half-Heusler IrHfSb by PET-OMAD-S (machine-learned potential) -> bulk modulus B0 163 GPa
rhombohedral Li4NI (R-3m) by PET-MAD-S 1.6 (machine-learned potential) -> bulk modulus B0 37 GPa
orthorhombic AuKS2 (Pmmm) by PET-OMat-S (machine-learned potential) -> bulk modulus B0 26 GPa
orthorhombic Ti2Hf2CN3 (Pmm2) by PBEsol -> bulk modulus B0 274 GPa
tetragonal PdRu4Si5 (P4/mmm) by PBEsol -> bulk modulus B0 251 GPa
tetragonal ZnPbCdMgSe4 (I-4) by PBEsol -> bulk modulus B0 47 GPa
rhombohedral Ti2SiN (R3m) by SevenNet-l3i5 (machine-learned potential) -> bulk modulus B0 181 GPa
tetragonal InHg2AuTe4 (I-42m) by PBEsol -> bulk modulus B0 46 GPa
tetragonal Al4Ti2Ta (I4/mmm) by PBEsol -> bulk modulus B0 130 GPa
orthorhombic RhIrW2 (Cmmm) by PET-OMAD-S (machine-learned potential) -> bulk modulus B0 303 GPa
In4Pd4BiSb3 (P-43m) by MACE-MPA-0 (machine-learned potential) -> bulk modulus B0 66 GPa
Nb4Cu (Fmmm) by PBEsol -> bulk modulus B0 179 GPa
tetragonal CdAlLa2 (P4/mmm) by PBEsol -> bulk modulus B0 50 GPa
SnSi5 (I-4m2) by GFN1-xTB (tight binding) -> bulk modulus B0 81 GPa
hexagonal InNb4C2S (P-6m2) by SevenNet-l3i5 (machine-learned potential) -> bulk modulus B0 154 GPa
tetragonal AlCuV2 (I4/mmm) by PBEsol -> bulk modulus B0 173 GPa
orthorhombic Pd5AgTa4 (Cmmm) by PET-OMat-S (machine-learned potential) -> bulk modulus B0 172 GPa
rhombohedral ordered Hg0.25Cd0.75S0.75Se0.25 (R3m) by Stillinger-Weber (force field) -> bulk modulus B0 60 GPa
orthorhombic PdAu (Pmmn) by PET-OMAD-S (machine-learned potential) -> bulk modulus B0 180 GPa
orthorhombic GaMg2AsN4 (Pmn2_1) by PET-MAD-S 1.6 (machine-learned potential) -> bulk modulus B0 150 GPa
tetragonal ZnPb3S4 (P4/mmm) by PET-OMat-S (machine-learned potential) -> bulk modulus B0 45 GPa
Mg3HgS4 (P-43m) by PET-OMAD-S (machine-learned potential) -> bulk modulus B0 57 GPa
tetragonal AlFe6Ge (P4/mmm) by MACE-MPA-0 (machine-learned potential) -> bulk modulus B0 167 GPa
tetragonal AgCuMg6 (I4/mmm) by PET-OMat-S (machine-learned potential) -> bulk modulus B0 44 GPa